DFT results

Task: estimate the DFT (r2SCAN) result for an O atom (bonded to 4 In; 3.91 Å from the defect) at interstitial H (charge +1; as a hydroxyl; nearest metals Ga at 2.5 Å, In at 2.7 Å, Ga at 2.9 Å, Ga at 3.2 Å and In at 3.2 Å) in amorphous oxide of In and Ga in the atomic ratio 3:1 (remark: not checked against measurements; a learned potential made the glass; without the cell's charged background, about 0.2 eV higher per unit of positive charge; with the core hole its sign may differ).
Answer: initial-state O 1s binding energy relative to the average for oxygen in the defect-free film 0.28 eV and O 1s binding energy shift in the initial-state approximation, relative to the same atom without the defect 0.09 eV

Task: estimate the RPBE ΔSCF on r²SCAN+rVV10 geometries result for a surface Ir atom (bonded to 9 Ir, and to S of the adsorbate; 0.2 Å above the adsorbate-free surface's top heavy atom) beside intact adsorbed SF4 on clean (111) surface of iridium (coverage = 0.98/nm2) (remark: its lab check passed, but had no case like this; at best metastable, as a reacted form is lower).
Answer: E_B(Ir 4f7/2) (E_F = 0, calibrated to one experimental line) 60.78 eV and XPS chemical shift of Ir 4f7/2 from the substrate component -0.03 eV

Task: estimate the harmonic transition-state theory on r²SCAN+rVV10//rev-vdW-DF2 result for the reaction AlH3(N(CH3)3)* → AlH3* + N(CH3)3* on Al/Ni-terminated NiAl(110) precovered with 22.4 Ni per nm² (supercell area of 0.94 nm²) (remark: the same calculation in rev-vdW-DF2 missed its lab check on clean surfaces' barriers; a bond is so stretched that an adsorbate may be little more than its pieces; may include the slab's own magnetism; an adsorbed state may be short-lived; it may split as it lands; the barrier may be far too high, as the path may not begin at the reactant's lowest pose; only an estimate, as no saddle converged; may be too fast, as any rise to the separated fragments isn't counted).
Answer: log10(k_1/s⁻¹), forward step, T = 200 °C 1.3, log10(k_1/s⁻¹), forward step, T = 300 °C 3.3 and log10(k_1/s⁻¹), forward step, T = 400 °C 4.8

Task: estimate the r²SCAN on HSE06 geometries result for a pair made of a substitutional Ga dopant and a substitutional In dopant (Ga_Si–In_Si) in diamond cubic Si (charge -1, spin 1/2, about C3v symmetry, nucleus: Si with 3 Si at 2.34 to 2.35 Å and 1 Ga at 2.37 Å, 2.37 Å from the atom with the most spin, mean of 3 alike) (remark: rough, as it's sensitive to the k-mesh; the isotropic part lacks core polarization).
Answer: A_iso(²⁹Si) -5.10 MHz and A_dip(²⁹Si) (A∥ = A_iso + 2A_dip) -2.29 MHz

Q: What does r²SCAN+rVV10 give for zinc blende Ga0.75Sc0.25N doped with 2.08% Lu on the cation sites (zero pressure, one Ga35Sc12LuN48 SQS) (remark: not checked against measurements)?
A: The ΔE vs. wurtzite (B4) is 57.3 meV per formula unit.

Q: What does hybrid DFT (HSE06) give for interstitial vanadium inside the layer in free-standing monolayer 2H-MoSe2 (remark: such sites, shapes and spins missed their lab check)?
A: The μ_spin, net, at charge -1 is 2 μ_B, the d_NN(V–Mo), q = -1 is 2.34 angstrom and the Bader partial charge on the V atom, cell charge -1 is 1.06 e.

Task: estimate the PBEsol on HSE06 geometries result for C on Al's site next to N on O's site in α-Al2O3 in R-3c (charge -1, spin 1/2, about C1 symmetry, nucleus: Al with 5 O at 1.87 to 1.99 Å and 1 N at 2.01 Å, 2.87 Å from the atom with the most spin) (remark: this charge is never the stable one).
Answer: Voronoi spin population of the atom 0.015 electrons

Q: What does HSE06+rVV10 on r²SCAN+rVV10 geometries give for single Mn atom on suspended single-layer 1T-SnS2 with one V_S in the top face (remark: the same calculation in r2SCAN+rVV10 missed its lab check)?
A: The transition-state energy relative to the isolated atom, for passage through the sheet is -1.31 eV and the saddle-point energy for permeation through the sheet, relative to an adatom on the pristine sheet is 1.52 eV.

Q: What does r²SCAN+rVV10 give for wurtzite AlN co-doped with Zn (8.33% of cation sites) and Zr (8.33% of cation sites) ((0001) epitaxial film, +2% biaxial strain, alloy modeled by one Al40Zn4Zr4N48 SQS)?
A: The mass per unit volume is 3.694 g/cm3, the effective polar phonon frequency perpendicular to c is 599 1/cm and the effective polar phonon frequency (∥ c) is 506 1/cm.

Q: What does DFT (r2SCAN) give for As replacing Al (As_Al) in wurtzite AlN in P63mc (net charge -2 e)?
A: The mean Bader charge on 2 Al atoms at 3.6 Å from the defect centre is 2.40 e, the Bader partial charge q on one aluminum atom lying 4.6 Å from the defect center is 2.42 e, the mean Bader charge on 2 N atoms at 4.6 Å from the defect centre is -2.40 e and the Bader partial charge q on one nitrogen atom lying 4.9 Å from the defect center is -2.40 e.

Task: estimate the B3LYP-D4/C-PCM result for the first transition state in the aqueous cleavage of the Si-N bond of Si(NHSiH3)3-NH2 (a cluster model of silicon nitride) by H3PO4 with H3O⁺ (3 further explicit waters, etchant at 1 mol/L, its parts already together, associative path; at this point: Si-O forms).
Answer: distance between the central Si and the leaving N 1.904 angstrom, magnitude of the imaginary wavenumber 71 1/cm, silicon–oxygen separation along the forming bond 2.380 angstrom and ∠(incoming group···central atom–leaving group) 173 °

Q: What does r²SCAN with HSE06 band edges give for Ni replacing Zr (Ni_Zr) in t-ZrO2 (optimal growth conditions for doping, Ni at -1.31 eV and Zr at -8.96 eV on a chemical-potential scale where the pure elements are 0) (remark: not checked against measurements)?
A: The energy of formation for net charge +5 with the electron chemical potential at the VBM is -4.28 eV, the energy of formation for net charge +4 with the electron chemical potential at the VBM is -3.35 eV, the energy of formation for net charge +3 with the electron chemical potential at the VBM is -1.59 eV, the energy of formation for net charge +2 with the electron chemical potential at the VBM is -0.14 eV, the energy of formation for net charge +1 with the electron chemical potential at the VBM is 1.72 eV and the energy of formation for net charge 0 with the electron chemical potential at the VBM is 2.90 eV.

Q: What does optB88-vdW//rev-vdW-DF2 give for an adlayer of SiCl on Ni(111) (0.85 nm² cell) (remark: not checked against measurements)?
A: The adsorbate formation energy, averaged over all adsorbates at 1.2/nm², with respect to SiH4(g), HCl(g) and H2(g) is -2.19 eV, the adsorbate formation energy, averaged over all adsorbates at 3.5/nm², with respect to SiH4(g), HCl(g) and H2(g) is -2.20 eV, the adsorbate formation energy, averaged over all adsorbates at 4.7/nm², with respect to SiH4(g), HCl(g) and H2(g) is -2.22 eV, the adsorbate formation energy, averaged over all adsorbates at 5.9/nm², with respect to SiH4(g), HCl(g) and H2(g) is -2.22 eV, the adsorbate formation energy, averaged over all adsorbates at 7.1/nm², with respect to SiH4(g), HCl(g) and H2(g) is -2.20 eV and the adsorbate formation energy, averaged over all adsorbates at 8.3/nm², with respect to SiH4(g), HCl(g) and H2(g) is -2.17 eV.

Task: estimate the hybrid DFT (HSE06) result for Ag on W's site in 2H-WSe2 in P63/mmc (remark: a lower state may be missing).
Answer: zero-phonon line (ZPL) for electron capture at q = 0 0.89 eV, Franck–Condon shift for electron capture at charge 0 0.10 eV, average phonon energy ⟨ħω⟩ for electron trapping at a defect of charge 0 22 meV, Huang–Rhys factor (lower bound) for electron capture in the 0 charge state 4.5, classical electron capture barrier ΔE_b (initial charge 0) 1.55 eV and luminescence band maximum for radiative capture of an electron by the defect with charge 0 0.79 eV

Task: estimate the harmonic transition-state theory on r²SCAN+rVV10//rev-vdW-DF2 result for the reaction Ni(dmap)2* → Ni(CH3N(CH3)CHCH(CH3)O)(dmap)* + H* on Ni/Si-terminated NiSi(111) precovered with 2.6 Si per nm² (1.54 nm² cell, dmap: 1-dimethylamino-2-propoxide) (remark: the same calculation in rev-vdW-DF2 missed its lab check on clean surfaces' barriers; may be too fast, as any rise to the separated fragments isn't counted).
Answer: log10(k_1/s⁻¹), forward step, T = 200 °C -9.5, log10(k_1/s⁻¹), forward step, T = 300 °C -5.6, log10(k_1/s⁻¹), forward step, T = 400 °C -2.9 and common logarithm of the reaction probability per molecule striking the surface from the gas at 300 °C -6.5

Task: estimate the DFT (PBEsol) result for Ru diffusing along the (11-21) grain boundary with symmetric tilt about [1-100] in hexagonal close-packed Ru (remark: the same calculation in r2SCAN missed its lab check).
Answer: Ru monovacancy formation energy 2.12 eV and energy of formation of a Ru self-interstitial 6.65 eV